{"compound": "amorphous InGaZnO4 with a low mass density of 4.75 g cm⁻³", "system": "O atom (bonded to 1 In, 1 Ga and 2 Zn; 2.87 Å from the defect) at an O vacancy (charge 0; the missing O was bonded to 1 In, 2 Ga and 1 Zn; nearest metals Ga at 1.6 Å, In at 2.1 Å, Ga at 2.2 Å, Zn at 2.5 Å and Ga at 2.9 Å)", "method": "LAK on r²SCAN geometries", "remark": "such values missed their lab check; a learned potential made the glass", "¹⁷O NMR quadrupolar coupling parameter C_Q [MHz]": 2.64}